orthorhombic As3 Pd2 Sr3 (Cmcm, #63), (110) surface plane, t_film = 8.1 Å
functional: HSE06
remark: doubtful: the gap is so narrow that the bands may be crossed or inverted
theoretical energy gap: 0.07 eV

monoclinic Br3 Cl1 Cs4 I4 Sn2 (C2/m, #12)
functional: HSE06
theoretical energy gap: 1.83 eV

hexagonal C8 La1 (P6/mmm, #191), (101̄1) surface plane, t_film = 12.7 Å
functional: HISS+SOC
theoretical energy gap: 0.00 eV

monoclinic C7 Ge5 Hf1 Si1 (Cm, #8)
functional: GW (G0W0@r2SCAN)
theoretical energy gap: 1.94 eV

Mg1 Sb1 Zr1, (100)-oriented slab, film thickness ~11 Å, plane indexed on the ordered lattice, Cd replacing the outermost Mg atoms
functional: HSE06
theoretical energy gap: 0.00 eV

tetragonal Cu1 La1 Pd1 Sn2 (P4/nmm, #129), (100) surface plane, t_film = 9.0 Å
functional: rev-vdW-DF2
theoretical energy gap: 0.00 eV

HfPd2Si2 (I4/mmm), (100) surface, 3.9 Å film
functional: PBEsol
theoretical energy gap: 0.00 eV

MgCdS2 (Cm), (010) surface, 8.1 Å film
functional: HSE06
theoretical energy gap: 3.50 eV

Al2Se3 (Imm2), (110) surface, 10.9 Å film
functional: GW (G0W0@r2SCAN)
theoretical energy gap: 3.96 eV
expt.: bulk Al2Se3 (wurtzite, P63mc): band gap 3.1 eV (298 K)

tetragonal Hg4 Mg1 Se5 (I4̄m2, #119), (100) surface plane, t_film = 4.3 Å
functional: AM05
theoretical energy gap: 1.66 eV

monoclinic Mo1 Re1 Se6 Ta1 (Cm, #8)
functional: r2SCAN+D3(BJ)
theoretical energy gap: 0.63 eV

monoclinic Au1 Fe2 Pd8 (C2/m, #12), (001) surface plane, t_film = 11.8 Å
functional: HSE12
theoretical energy gap: 0.00 eV

triclinic Hf1 Se8 Ti3 (P1, #1)
functional: sX-LDA
theoretical energy gap: 0.65 eV

Fe, (0001)-oriented slab, around 8 angstroms thick, outermost iron swapped out for nickel
functional: HSE06
theoretical energy gap: 0.00 eV

tetragonal Au1 Cu3 (I4/mmm, #139), (100) surface plane, t_film = 3.7 Å
functional: PBEsol
theoretical energy gap: 0.00 eV
expt.: bulk Au1 Cu3 (Fm-3m): band gap 0 eV (a metal, no gap)

rhombohedral Ag1 Cu2 Ni1 (R3m, #160), (112̄0) surface plane, t_film = 7.9 Å
functional: r2SCAN+rVV10
theoretical energy gap: 0.00 eV

Ir1 Sc1 Y1 Zn1, (110)-oriented slab, around 10 angstroms thick, outermost scandium swapped out for hafnium
functional: r2SCAN
theoretical energy gap: 0.00 eV

monoclinic Nb1 Ni2 Si4 Ta3 (Cm, #8)
functional: LDA
theoretical energy gap: 0.00 eV

NbRh (P4/mmm), (101) surface, 11.4 Å film
functional: HSE12s+SOC
theoretical energy gap: 0.00 eV
expt.: bulk NbRh (L1_0, P4/mmm): band gap 0 eV (a metal, no gap)

monoclinic Ba1 Rb2 Se4 Sn2 (C2/m, #12), (100) surface plane, t_film = 8.1 Å
functional: HSE06
theoretical energy gap: 2.13 eV

In5P4As (I-4), (100) surface, 4.7 Å film
functional: HLE16
theoretical energy gap: 0.00 eV

orthorhombic C1 La1 Ni2 Sb1 (Cmcm, #63)
functional: HSE03
theoretical energy gap: 0.00 eV

AsSe2 (C2/m), sheet, 3 layers
functional: HISS+SOC
theoretical energy gap: 1.39 eV

orthorhombic As1 Co1 Sc2 (Amm2, #38), (110) surface plane, t_film = 7.8 Å
functional: HSE06
theoretical energy gap: 0.30 eV

Ti2RuAl3 (P63/mmc)
functional: HISS+SOC
theoretical energy gap: 0.00 eV

tetragonal Cu2 Fe1 In1 Se4 (I4̄2m, #121), (100) surface plane, t_film = 11.3 Å
functional: HSE06
theoretical energy gap: 0.00 eV

cubic In1 Ni1 Pd1 Y1 (F4̄3m, #216), (110) surface plane, t_film = 9.3 Å
functional: HSE06
theoretical energy gap: 0.00 eV

tetragonal Pd4 Se1 (P4̄2₁c, #114)
functional: LDA
theoretical energy gap: 0.00 eV
expt.: band gap 0 eV (a metal, no gap)

BeZnS2 (Cm), (010) surface, 7.2 Å film
functional: HISS
theoretical energy gap: 4.68 eV

hexagonal Ge1 Sn1 (P6₃mc, #186), (101̄0) surface plane, 7.5 Å film with H-terminated surfaces
functional: HSE06
theoretical energy gap: 1.32 eV

orthorhombic Ag2 Cu1 Zn3 (Cmmm, #65), (010) surface plane, t_film = 12.6 Å
functional: WC
theoretical energy gap: 0.00 eV

Al4PAs2Sb (I-4)
functional: r2SCAN
theoretical energy gap: 1.39 eV